{"formula": "monoclinic Ge4C", "sg": "C2/m", "case": "(110)-oriented surface, film thickness 10.8 Å", "xc": "r2SCAN", "work function [eV]": 4.4}
{"formula": "tetragonal InAl2P2As", "sg": "I-4m2", "case": "(100)-oriented surface, film thickness 6.0 Å", "xc": "PBEsol", "surface energy [J/m2]": 0.9}
{"formula": "tetragonal Sn2TiO4", "sg": "P42/mbc", "case": "Ir on the Sn site (IrSn), 1/8 substitution", "xc": "r2SCAN", "lattice constant c [Å]": 6.092, "mean distance from the doped site to its 3 nearest neighbours [Å]": 1.992, "change in volume per atom [%]": -2.233}
{"formula": "tetragonal Fe4CoSi", "sg": "P4/mmm", "case": "(101)-oriented surface, film thickness 10.6 Å", "xc": "r2SCAN", "mean distance to the nearest neighbour [Å]": 2.409, "distance between the film's outermost nuclei [Å]": 9.900, "shortest distance between two atoms [Å]": 2.371}
{"formula": "tetragonal SrCuGaSi2", "sg": "I-4m2", "xc": "PBEsol", "remark": "without LO-TO splitting", "highest zone-center phonon frequency [cm-1]": 411}
{"formula": "hexagonal W2Fe3P", "sg": "P63/mmc", "case": "S on the P site (SP), 1/6 substitution", "xc": "PBEsol", "lattice constant a [Å]": 4.727, "lattice constant c [Å]": 7.223, "mean distance from the doped site to its 6 nearest neighbours [Å]": 2.236, "change in volume per atom [%]": -0.222}
{"formula": "trigonal Ge2As2Te5", "sg": "P-3m1", "case": "Mo on the Ge site (MoGe), 1/8 substitution", "xc": "rVV10", "remark": "doubtful: the moment doesn't fit the electron count, so bands are partly filled on this k-mesh", "net spin moment of the cell [μB]": 3.178, "largest spin moment on one atom [μB]": 2.207}
{"formula": "tetragonal Zr2Pd9Cu", "sg": "P4/mmm", "case": "Hf on the Zr site (HfZr), 1/4 substitution", "xc": "PBEsol", "substitution energy [eV]": -0.1}
{"formula": "rhombohedral Sc3Pd4Ag", "sg": "R-3m", "case": "neutral Sc vacancy (VSc) (14-fold site), cell size N_atoms = 32", "xc": "PBEsol", "density of states within about 0.4 eV of the Fermi level [states/eV per atom]": 0.568}
{"formula": "tetragonal CeRh2B2C", "sg": "I4/mmm", "case": "(100)-oriented surface, film thickness 7.6 Å", "xc": "PBEsol", "surface energy [J/m2]": 2.2}
{"formula": "Rb2BaSn2Se4", "sg": "C2/m", "case": "P substituting for Se (6-fold site), 1 in 12", "xc": "HSE06", "calculated widest gap near the Fermi level [eV]": 0.844, "calculated gap between filled and empty levels [eV]": 0.000}
{"formula": "cubic YRhZn4", "sg": "F-43m", "xc": "PBEsol", "formation energy [eV/atom]": -0.5}
{"formula": "monoclinic Sc4GeS2", "sg": "P21/m", "case": "neutral Sc vacancy (VSc) (next to 2 Ge, 3 S and 1 Sc), vs. pure elements, 28 atoms/cell", "xc": "PET-OMat-S (machine-learned potential)", "formation energy [eV]": 2.0}
{"formula": "CaRuZn", "sg": "C2/m", "case": "La substituting for Ca, 1 in 12", "xc": "r2SCAN", "substitution energy [eV]": -0.2}
{"formula": "MnNi4Ge", "case": "(100)-cut slab, approximately 11 Å thick, indexed in the ordered unit cell, with Au on the outermost Ni sites", "xc": "PBEsol", "work function [eV]": 5.1}
{"formula": "rhombohedral zinc orthogermanate (Zn2GeO4)", "sg": "R-3", "case": "Sb on the Ge site (SbGe), 1/6 substitution", "xc": "SevenNet-l3i5 (machine-learned potential)", "substitution energy [eV]": 2.1}